Calculated properties

1. tungsten on the hafnium site near the a-HfO$_{2}$/1L-WS$_{2}$ interface, 2.3 Å into the amorphous HfO2 from interface 1, at a site bonded to 6 O: HSE06+D3(BJ) (remark: one site in one model) net spin polarization N↑ − N↓ in charge state +2 0.00 μ_B, minimum bond length at the W atom (W–O bond), charge state +2 1.776 Å, IAO partial charge on W (charge state +2) 2.01 e
2. O interstitial near the SiO$_{2}$/4H-SiC(11$\bar{2}$0) interface, 7.4 Å into the 4H-SiC from interface 2, bonded to 1 C + 2 Si at charge +2, bonded to 4 Si at charge -2: HSE06 (remark: one site in one model) net spin polarization N↑ − N↓ in charge state +2 0.00 μ_B, minimum bond length at the O atom (O–C bond), charge state +2 1.320 Å, IAO partial charge on O (charge state +2) -0.50 e
3. excess La atom in non-crystalline MgAl$_{2}$O$_{4}$, charge +1, mean over cells' lowest sites: r2SCAN (remark: a learned potential made the glass; charge or spin leaves the guest in some cells) net spin moment 0.0 μ_B
4. an extra La atom in silicon-rich hydrogenated amorphous silicon nitride (SiN:H) with 13% H, charge +3, mean over cells' lowest sites: r2SCAN (remark: the glass is a bond-switching model) net spin moment 0.0 μ_B
5. an O vacancy near the interface of SiO2 on Si0.75Ge0.25(110) strained to Si, 2.4 Å into the amorphous SiO2 from interface 1, at a site bonded to 2 Si: HSE06 (remark: one site in one model) net spin polarization N↑ − N↓ in charge state +2 0.00 μ_B, shortest Si-Si distance across the vacancy in charge state +2 5.04 Å
6. V_O with 2 N substituting for 2 adjacent O, near the amorphous HfO$_{2}$/amorphous SiO$_{2}$ interface, 1.2 Å into the amorphous HfO2 from interface 1: HSE06 (remark: one site in one model; involves a charge at which two N have bonded as N2 or its anion; the defect moves or rebonds away from this site) net spin polarization N↑ − N↓ in charge state +2 0.00 μ_B
7. V_Ga near the interface of Al$_{2}$O$_{3}$ with the As-terminated (001) face of In$_{0.5}$Ga$_{0.5}$As, 8.4 Å into the In0.5Ga0.5As from interface 2, the lower As-terminated (001) face of In0.5Ga0.5As against Al2O3, at a site bonded to 4 As: HSE06 (remark: one site in one model) net spin polarization N↑ − N↓ in charge state -1 2 μ_B, shortest As-As distance across the vacancy in charge state -1 3.66 Å, largest Hirshfeld-projected spin on any one atom, an As atom, charge state -1 0.57 μ_B
8. H interstitial near the amorphous Al$_{2}$O$_{3}$/amorphous Si$_{3}$N$_{4}$ interface, 4.0 Å into the amorphous Si3N4 from interface 2, bonded to 1 N at charge +1, bonded to 1 N at charge -1: HSE06 (remark: one site in one model; the H stays a proton, with its electrons on the stack's own atoms) net spin polarization N↑ − N↓ in charge state -1 0.00 μ_B, minimum bond length at the H atom (H–N bond), charge state -1 1.015 Å, IAO partial charge on H (charge state -1) 0.32 e
9. an Al vacancy near the interface of pseudomorphic Al0.5Ga0.5N on GaN(0001), 1.0 Å into the Al0.5Ga0.5N from interface 2, the N face, (000-1), of GaN against Al0.5Ga0.5N, at a site bonded to 4 N: HSE06 (remark: one site in one model; the defect moves or rebonds away from this site) net spin polarization N↑ − N↓ in charge state +2 1 μ_B, shortest N-N distance across the vacancy in charge state +2 1.42 Å, largest Hirshfeld-projected spin on any one atom, an N atom, charge state +2 0.59 μ_B
10. interstitial hydrogen near the interface between Al$_{2}$O$_{3}$ and Ge(001), 1.8 Å into the amorphous Al2O3 from interface 1, the upper (001) face of Ge against Al2O3, bonded to 1 O at charge +1, bonded to 1 O at charge -1: HSE06 (remark: one site in one model; the H stays a proton, with its electrons on the stack's own atoms) net spin polarization N↑ − N↓ in charge state -1 0.00 μ_B, minimum bond length at the H atom (H–O bond), charge state -1 1.018 Å, IAO partial charge on H (charge state -1) 0.39 e
11. one Se atom on freestanding graphene bearing a divacancy whose 4 pore-rim carbon atoms have been exchanged for N, where it lands: r²SCAN+rVV10 (remark: the spin state depends on the k-mesh) total magnetic moment 0.96 μ_B
12. a Si vacancy near the interface of pseudomorphic Si on Si0.75Ge0.25(001), 7.4 Å into the Si from interface 1, at a site bonded to 4 Si: HSE06 (remark: one site in one model) net spin polarization N↑ − N↓ in charge state -1 1 μ_B, shortest Si-Si distance across the vacancy in charge state -1 2.80 Å, largest Hirshfeld-projected spin on any one atom, an Si atom, charge state -1 0.26 μ_B
13. Ga-vacancy defect near the interface of a pseudomorphically strained Al$_{0.25}$Ga$_{0.75}$N epilayer on GaN(0001), 4.2 Å into the GaN from interface 2, the N face, (000-1), of GaN against Al0.25Ga0.75N, at a site bonded to 4 N: HSE06 (remark: one site in one model) net spin polarization N↑ − N↓ in charge state 0 3 μ_B, shortest N-N distance across the vacancy in charge state 0 3.43 Å, largest Hirshfeld-projected spin on any one atom, an N atom, charge state 0 0.70 μ_B
14. interstitial hydrogen near the interface between Al$_{2}$O$_{3}$ and Si(001), 0.8 Å into the Si from interface 1, the upper (001) face of Si against Al2O3, bonded to 1 O at charge +1, bonded to 1 Si at charge -1: HSE06 (remark: one site in one model) net spin polarization N↑ − N↓ in charge state 0 1 μ_B, minimum bond length at the H atom (H–Si bond), charge state 0 1.527 Å, IAO partial charge on H (charge state 0) -0.16 e, largest Hirshfeld-projected spin on any one atom, an Si atom, charge state 0 0.32 μ_B
15. an O vacancy with added NH near the interface of amorphous HfO2 on amorphous InGaZn4O7, 0.2 Å into the amorphous HfO2 from interface 1: HSE06 (remark: one site in one model; the passivant doesn't stay bonded at the defect; the defect moves or rebonds away from this site) net spin polarization N↑ − N↓ in charge state +6 0.00 μ_B
16. hafnium on the gallium site near the interface of a-HfO$_{2}$ on a-InGa$_{3}$Zn$_{2}$O$_{8}$, 2.8 Å into the amorphous InGa3Zn2O8 from interface 1, at a site bonded to 4 O: HSE06 (remark: one site in one model) net spin polarization N↑ − N↓ in charge state +1 0.00 μ_B, minimum bond length at the Hf atom (Hf–O bond), charge state +1 1.973 Å, IAO partial charge on Hf (charge state +1) 1.57 e
17. Mg replacing Ga, plus added H, near the interface of an amorphous HfO$_{2}$ layer on amorphous InGaZnO$_{4}$, 3.1 Å into the amorphous InGaZnO4 from interface 1: HSE06 (remark: one site in one model) net spin polarization N↑ − N↓ in charge state 0 0.00 μ_B
18. N vacancy near the interface of SiO2 on Si3N4 (model 2), 6.3 Å into the amorphous Si3N4 from interface 2, at a site bonded to 3 Si: HSE06 (remark: one site in one model; the defect moves or rebonds away from this site) net spin polarization N↑ − N↓ in charge state -3 0.00 μ_B, shortest Si-Si distance across the vacancy in charge state -3 3.17 Å
19. single Ar atom on free-standing monolayer 1H-MoSe$_{2}$ with O substituting one Se in the top layer, at the transition state for passing through: RPBE-D3(0) on r²SCAN+rVV10 geometries (remark: bonds of the sheet break open; new bonds form within the sheet) total magnetic moment 2 μ_B
20. near-interface V_O–F complex for a-Al$_{2}$O$_{3}$ on SnO(001), 2.7 Å into the SnO from interface 1: HSE06+D3(BJ) (remark: one site in one model; its depth differs with its charge) net spin polarization N↑ − N↓ in charge state -1 0.00 μ_B, minimum bond length at the F atom (F–Sn bond), charge state -1 2.217 Å, IAO partial charge on F (charge state -1) -0.59 e
21. F interstitial near the amorphous HfO$_{2}$/amorphous In$_{3}$GaZn$_{2}$O$_{8}$ interface, 0.6 Å into the amorphous HfO2 from interface 2, bonded to 1 Hf at charge +1, bonded to 2 Hf at charge -1: HSE06 (remark: one site in one model) net spin polarization N↑ − N↓ in charge state +1 0.00 μ_B, minimum bond length at the F atom (F–Hf bond), charge state +1 1.991 Å, IAO partial charge on F (charge state +1) -0.54 e
22. free-standing 1T-HfS$_{2}$ monolayer with In at the S site: HSE06 (remark: such sites, shapes and spins missed their lab check) spin magnetic moment per supercell, charge state +2 1 μ_B, nearest-neighbour In–S distance in charge state +2 3.09 Å, Bader charge of the In atom in charge state +2 0.55 e, spin magnetic moment per supercell, charge state +1 0.0 μ_B, nearest-neighbour In–Hf distance in charge state +1 3.63 Å, Bader charge of the In atom in charge state +1 0.45 e
23. V_O defect in the interface region of a-La$_{2}$O$_{3}$ on a-SiO$_{2}$, 4.9 Å into the amorphous La2O3 from interface 1, at a site bonded to 4 La: HSE06 (remark: one site in one model) net spin polarization N↑ − N↓ in charge state 0 0.00 μ_B, shortest La-La distance across the vacancy in charge state 0 4.69 Å, largest Hirshfeld-projected spin on any one atom, an La atom, charge state 0 0.20 μ_B
24. Ga interstitial near the amorphous Al$_{2}$O$_{3}$/amorphous InGa$_{3}$Zn$_{2}$O$_{8}$ interface, 1.8 Å into the amorphous InGa3Zn2O8 from interface 1, bonded to 4 O at charge +3, bonded to 3 O + 1 Zn at charge +1: HSE06 (remark: one site in one model; its depth differs with its charge) net spin polarization N↑ − N↓ in charge state +3 0.00 μ_B, minimum bond length at the Ga atom (Ga–O bond), charge state +3 1.795 Å, IAO partial charge on Ga (charge state +3) 1.03 e